Computed values

O2 interstitial in amorphous In-Ga oxide with a cation ratio of In:Ga = 3:1, charge -2, as a peroxide ion, with O bonded to In at 2.24 Å, In at 2.37 Å, In at 2.39 Å, and O bonded to In at 2.21 Å, In at 2.24 Å by r²SCAN (remark: a learned potential made the glass) -> d(O–O) 1.507 Å, highest harmonic wavenumber of the defect with the host atoms frozen 831 cm^-1, avg. Bader charge per atom of that O -0.73 e